[Ag(C<sub>3</sub>H<sub>3</sub>N<sub>2</sub>)<sub>2</sub>]⁻ in aqueous solution, linear, singlet, ligand bound by 2 ring N; ligand, in any protonation state: imidazole | ωB97M-V/SMD//B3LYP-D4 with no outer waters | Ag IAO atomic charge 0.60 e | mean intrinsic atomic orbital charge per imidazole ligand -0.80 e